DFT results

With HSE06 on r2SCAN geometries, we obtain for a Zn atom (neighbours O at 1.88, 1.95 and 1.96 Å; H at 1.73 Å; nearest metal Zn at 2.89 Å; 1.73 Å from the defect) at an O vacancy holding one H (charge 0; as H on metal; the missing O was bonded to 3 In; nearest metals In at 1.9 Å, In at 2.1 Å, In at 2.5 Å, Zn at 2.6 Å and In at 3.6 Å) in amorphous 3:1:1 indium-gallium-zinc oxide (remark: a learned potential made the glass; this form is never the stable one in HSE06) a s contribution to the local spin moment in the PAW sphere of 0.002 electrons, a p spin population ρp inside the atom's PAW sphere of 0.006 electrons and a d contribution to the atomic spin moment inside the PAW sphere of 0.004 electrons. Calculations on an O atom (neighbours Zn at 1.94 Å (which has 4 O), Zn at 1.96 Å (5 O), In at 2.30 Å (5 O); 2.32 Å from the defect) at interstitial H (charge 0; as H on metal; nearest metals Zn at 1.8 Å, Zn at 1.9 Å, Ga at 2.5 Å, Zn at 2.8 Å and Ga at 3.2 Å) in a-InGaZnO4 obtained at a quenching rate of 3 K ps⁻¹ with HSE06 on r2SCAN geometries (remark: a learned potential made the glass; the structure isn't a minimum in HSE06; this form is never the stable one in HSE06) yield a s contribution to the local spin moment in the PAW sphere of 0.006 electrons and a p spin population ρp inside the atom's PAW sphere of 0.181 electrons. Calculations on an O atom (neighbours Ga at 1.82 Å (which has 4 O), Ga at 1.91 Å (4 O), Ga at 2.05 Å (5 O); 1.87 Å from the defect) at an O vacancy (charge +1; the missing O was bonded to 3 Ga; nearest metals Ga at 1.7 Å, Ga at 2.0 Å, Ga at 2.3 Å, Ga at 3.3 Å and Ga at 3.3 Å) in a-Ga2O3 with HSE06 on r2SCAN geometries (remark: a learned potential made the glass; this form is never the stable one in HSE06) yield a s contribution to the local spin moment in the PAW sphere of 0.007 electrons and a p spin population ρp inside the atom's PAW sphere of 0.053 electrons. Calculations on an In atom (neighbours O at 2.05, 2.07, 2.14 and 2.53 Å; nearest metal Ga at 2.83 Å; 1.96 Å from the defect) with the most spin in its sphere at an O vacancy (charge +1; the missing O was bonded to 2 In and 1 Ga; nearest metals Ga at 1.6 Å, In at 2.0 Å, Zn at 3.2 Å, Zn at 3.3 Å and In at 3.3 Å) in amorphous 5:1:6 indium-gallium-zinc oxide with r2SCAN (remark: a learned potential made the glass; this form is never the stable one in HSE06) yield a s contribution to the local spin moment in the PAW sphere of 0.047 electrons, a p spin population ρp inside the atom's PAW sphere of 0.079 electrons and a d contribution to the atomic spin moment inside the PAW sphere of 0.011 electrons. Calculations on an O atom (neighbours Ga at 1.82 Å (which has 3 O), Ga at 1.85 Å (4 O), In at 2.28 Å (5 O); 3.26 Å from the defect) at an O vacancy (charge +1; the missing O was bonded to 1 Ga and 3 Zn; nearest metals Ga at 1.8 Å, Zn at 1.9 Å, Zn at 2.3 Å, Zn at 2.7 Å and Zn at 3.0 Å) in amorphous 1:3:6 indium-gallium-zinc oxide with r2SCAN (remark: a learned potential made the glass; this form is never the stable one in HSE06) yield a s contribution to the local spin moment in the PAW sphere of 0.003 electrons and a p spin population ρp inside the atom's PAW sphere of 0.041 electrons. With HSE06 on r2SCAN geometries, we obtain for a Ga atom (neighbours O at 1.81, 1.81 and 1.92 Å; nearest metal Zn at 2.55 Å; 3.02 Å from the defect) with the most spin in its sphere at an O vacancy holding one H (charge 0; as H on metal; the missing O was bonded to 2 Ga and 1 Zn; nearest metals Zn at 1.6 Å, Ga at 1.8 Å, Zn at 3.0 Å, Ga at 3.0 Å and Zn at 3.4 Å) in a-Ga-Zn-O (cation ratio Ga:Zn = 1:2) (remark: a learned potential made the glass; this form is never the stable one in HSE06) a s contribution to the local spin moment in the PAW sphere of 0.064 electrons, a p spin population ρp inside the atom's PAW sphere of 0.106 electrons and a d contribution to the atomic spin moment inside the PAW sphere of 0.020 electrons. With LAK on r2SCAN geometries, we obtain for an O atom (neighbours Ga at 1.89 Å (which has 4 O), Zn at 1.99 Å (4 O), Zn at 2.02 Å (4 O), In at 2.34 Å (5 O); 2.91 Å from the defect) at an O vacancy (charge +1; the missing O was bonded to 1 In, 1 Ga and 1 Zn; nearest metals In at 1.9 Å, Zn at 2.2 Å, Ga at 2.8 Å, Zn at 3.1 Å and Zn at 3.3 Å) in amorphous In-Ga-Zn oxide (In:Ga:Zn = 1:1:4) (remark: a learned potential made the glass; it may ionize in a larger cell; this form is never the stable one in HSE06) a s contribution to the local spin moment in the PAW sphere of 0.011 electrons and a p spin population ρp inside the atom's PAW sphere of 0.038 electrons. Calculations on an O atom (neighbours Zn at 1.87 Å (which has 4 O), In at 2.08 Å (6 O), In at 2.20 Å (6 O); 2.63 Å from the defect) at an O vacancy (charge +1; the missing O was bonded to 1 In and 3 Zn; nearest metals In at 1.8 Å, Zn at 1.9 Å, Zn at 2.2 Å, Zn at 2.6 Å and Zn at 3.3 Å) in a-In-Zn-O (cation ratio In:Zn = 1:1) with r2SCAN (remark: a learned potential made the glass; it may ionize in a larger cell; this form is never the stable one in HSE06) yield a s contribution to the local spin moment in the PAW sphere of 0.005 electrons and a p spin population ρp inside the atom's PAW sphere of 0.055 electrons. With LAK on r2SCAN geometries, we obtain for a Ga atom (neighbours O at 1.82, 1.87 and 1.89 Å; nearest metal Ga at 2.83 Å; 1.71 Å from the defect) with the most spin in its sphere at an O vacancy (charge +1; the missing O was bonded to 3 Ga and 1 Zn; nearest metals Ga at 1.7 Å, Ga at 2.1 Å, Ga at 2.1 Å, Zn at 2.7 Å and Ga at 3.5 Å) in a-Ga-Zn-O (cation ratio Ga:Zn = 5:1) (remark: a learned potential made the glass; this form is never the stable one in HSE06) a s contribution to the local spin moment in the PAW sphere of 0.083 electrons, a p spin population ρp inside the atom's PAW sphere of 0.101 electrons and a d contribution to the atomic spin moment inside the PAW sphere of 0.012 electrons. Calculations on an In atom (neighbours O at 2.02, 2.08, 2.09, 2.11 and 2.20 Å; nearest metal In at 3.08 Å; 5.28 Å from the defect) at an O vacancy (charge +1; the missing O was bonded to 2 In and 2 Ga; nearest metals Ga at 1.8 Å, In at 2.5 Å, Ga at 2.6 Å, In at 2.8 Å and Ga at 3.4 Å) in a-In-Ga-O (cation ratio In:Ga = 2:1) with LAK on r2SCAN geometries (remark: a learned potential made the glass; it may ionize in a larger cell; this form is never the stable one in HSE06) yield a s contribution to the local spin moment in the PAW sphere of 0.004 electrons, a p spin population ρp inside the atom's PAW sphere of 0.004 electrons and a d contribution to the atomic spin moment inside the PAW sphere of 0.001 electrons. With r2SCAN, we obtain for a Zn atom (neighbours O at 1.95, 1.98, 2.01 and 2.04 Å; nearest metal Ga at 3.01 Å; 3.17 Å from the defect) at interstitial H (charge 0; as H on metal; nearest metals Zn at 1.6 Å, Ga at 2.6 Å, Zn at 3.2 Å, Ga at 3.4 Å and In at 3.4 Å) in amorphous 1:2:1 indium-gallium-zinc oxide (remark: a learned potential made the glass; the structure isn't a minimum in HSE06; this form is never the stable one in HSE06) a s contribution to the local spin moment in the PAW sphere of -0.002 electrons, a p spin population ρp inside the atom's PAW sphere of -0.001 electrons and a d contribution to the atomic spin moment inside the PAW sphere of 0.003 electrons. With LAK on r2SCAN geometries, we obtain for a Ga atom (neighbours O at 1.81, 1.84 and 1.85 Å; nearest metal Ga at 3.03 Å; 1.92 Å from the defect) at an O vacancy (charge +1; the missing O was bonded to 2 Ga and 1 Zn; nearest metals Ga at 1.9 Å, Ga at 1.9 Å, Ga at 3.5 Å, Ga at 3.6 Å and Zn at 3.6 Å) in a-Ga-Zn-O (cation ratio Ga:Zn = 1:1) (remark: a learned potential made the glass; the structure isn't a minimum in HSE06; this form is never the stable one in HSE06) a s contribution to the local spin moment in the PAW sphere of 0.029 electrons, a p spin population ρp inside the atom's PAW sphere of 0.048 electrons and a d contribution to the atomic spin moment inside the PAW sphere of 0.013 electrons. With r2SCAN, we obtain for a Zn atom (neighbours O at 1.90, 2.01, 2.02 and 2.13 Å; nearest metal Zn at 2.85 Å; 3.02 Å from the defect) at an O vacancy (charge +1; the missing O was bonded to 2 Ga and 1 Zn; nearest metals Ga at 1.6 Å, Zn at 2.0 Å, Ga at 2.9 Å, Zn at 3.0 Å and Ga at 3.4 Å) in a-Ga-Zn-O (cation ratio Ga:Zn = 1:5) (remark: a learned potential made the glass; this form is never the stable one in HSE06) a s contribution to the local spin moment in the PAW sphere of -0.002 electrons, a p spin population ρp inside the atom's PAW sphere of -0.002 electrons and a d contribution to the atomic spin moment inside the PAW sphere of 0.003 electrons. With r2SCAN, we obtain for an In atom (neighbours O at 2.04, 2.10, 2.11 and 2.19 Å; H at 1.85 Å; nearest metal Zn at 2.91 Å; 1.85 Å from the defect) at interstitial H (charge 0; as H on metal; nearest metals Zn at 1.7 Å, In at 1.8 Å, Zn at 2.7 Å, Ga at 3.3 Å and In at 3.4 Å) in amorphous 1:1:2 indium-gallium-zinc oxide (remark: a learned potential made the glass; the structure isn't a minimum in HSE06; this form is never the stable one in HSE06) a s contribution to the local spin moment in the PAW sphere of -0.005 electrons, a p spin population ρp inside the atom's PAW sphere of 0.007 electrons and a d contribution to the atomic spin moment inside the PAW sphere of 0.014 electrons. With r2SCAN, we obtain for an O atom (neighbours Ga at 1.83 Å (which has 3 O), In at 2.14 Å (5 O), In at 2.21 Å (6 O); 2.89 Å from the defect) at an O vacancy (charge +1; the missing O was bonded to 3 Ga; nearest metals Ga at 1.9 Å, Ga at 2.1 Å, Ga at 2.3 Å, Ga at 3.3 Å and In at 3.4 Å) in a-In-Ga-O (cation ratio In:Ga = 1:1) (remark: a learned potential made the glass; the structure isn't a minimum in HSE06; it may ionize in a larger cell; this form is never the stable one in HSE06) a s contribution to the local spin moment in the PAW sphere of 0.005 electrons and a p spin population ρp inside the atom's PAW sphere of 0.040 electrons. With LAK on r2SCAN geometries, we obtain for a Zn atom (neighbours O at 1.94, 1.96 and 1.96 Å; nearest metal In at 2.77 Å; 2.12 Å from the defect) at an O vacancy (charge +1; the missing O was bonded to 2 In and 1 Zn; nearest metals In at 1.6 Å, Zn at 2.1 Å, In at 2.5 Å, In at 2.6 Å and Zn at 2.7 Å) in amorphous In-Zn oxide (In:Zn = 5:1) (remark: a learned potential made the glass; it may ionize in a larger cell; this form is never the stable one in HSE06) a s contribution to the local spin moment in the PAW sphere of 0.018 electrons, a p spin population ρp inside the atom's PAW sphere of 0.030 electrons and a d contribution to the atomic spin moment inside the PAW sphere of 0.014 electrons.